First-principles data

Fe3Cu2Co2 (space group #12) (on the lattice of Ru3Cu2Co2) was studied in PBEsol+SOC, where its electronic DOS in a window of about ±0.2 eV centered on the Fermi energy equals 1.010 states/eV per atom, its largest single-site spin moment (m_max) equals 2.594 μB and its maximum absolute local orbital moment equals 0.101 μB.

WIr2Co (space group #139) was studied in r2SCAN, where its V/N equals 13.8 Å³ per atom.

C16H10ZnN4O2 (space group #2) (-2.4% uniaxial strain along [100]) was studied in r²SCAN+D3(BJ) (remark: doubtful: the cell isn't fully relaxed), where its V/N equals 9.7 Å³ per atom.

MoPd2Ag (space group P4/mmm) (at 16 GPa) was studied in HSE06, where its theoretical band gap E_g equals 0.00 eV.

Within PBEsol, ordered Mg0.5Cd0.25Zn0.25S (space group #156) (+2.4% biaxial strain in the (0001) plane, other dimensions held) is found to have a hole eff. mass (directional harmonic avg.) of 0.614 m_0, an E_strain of 10.24 meV atom⁻¹ and a direction-averaged in-plane stress σ_ip (positive for tension) of 3.104 GPa.

VMoPt8 (space group #83) was studied in AM05 (remark: doubtful: it includes the strain energy of another functional's geometry), where its formation energy from the elements equals -0.32 eV per atom.

Within PET-OMAD-S (machine-learned potential), Zn2Bi2O7 (space group #12) is found to have a lowest zone-center optical phonon frequency (negative if imaginary) of -120.0 cm⁻¹.

ordered Mg0.25Hg0.75S (space group #160) (+1% uniaxial strain along [1-100]) was studied in PBEsol, where its theoretical band gap E_g equals 0.00 eV.

Fe3Te4 (space group C2/m) was studied in PBEsol (remark: not the ground state), where its crystal density equals 8.336 g/cm^3, its mean NN distance equals 2.536 Å, its cell length a equals 12.24 Å, its lattice constant b equals 3.936 Å, its cell parameter along the c axis equals 6.670 Å and its conventional unit-cell parameter β equals 122.8 °.

Within LDA, a sheet of HfZrTaS6 (+1.2% biaxial strain in its plane) is found to have a theoretical band gap E_g of 0.00 eV.

Within PET-OMat-S (machine-learned potential), γ-La (at 2 GPa) is found to have a C11 of -29.77 GPa, a C12 of 46.32 GPa and a C44 of 12.25 GPa. As measured, La (bcc, Im-3m) at ambient pressure has a C44 of 10 GPa (bcc phase, stabilised by temperature).

ordered MgSe0.125Te0.875 (space group #42) (+1.5% biaxial strain in the (100) plane) was studied in HSE06, where its theoretical lowest direct bandgap equals 2.964 eV, its hole eff. mass (directional harmonic avg.) equals 0.679 m_0, its E_strain equals 2.924 meV atom⁻¹ and its direction-averaged in-plane stress σ_ip (positive for tension) equals 0.969 GPa.

NaAl2S3I (space group #8) was studied in HSE06, where its crystal density equals 2.656 g/cm^3, its mean NN distance equals 2.362 Å, its cell length a equals 12.56 Å, its lattice constant b equals 3.749 Å, its cell parameter along the c axis equals 8.012 Å and its conventional unit-cell parameter β equals 95.99 °.

CoMoIrRh (space group Pmmm) was studied in r2SCAN, where its theoretical band gap E_g equals 0.00 eV.

ordered K2Na0.5Li0.5BP2 (space group #8) (at 2 GPa) was studied in LDA, where its electron effective mass equals 0.85 m_0.

LiCrO2 (space group #12) was studied in PBEsol, where its net magnetic moment μ equals 0.00 Bohr magnetons per atom.